PBE run on AlCu₂Ir [No. 123] finished: mass density = 10.95 g cm⁻³, average nearest-neighbor distance ⟨dNN⟩ = 2.564 Å, unit cell dimension a = 3.089 Å, lattice parameter c = 5.505 Å, avg. NN distance at the Ir site (14 neighbors) = 2.773 Å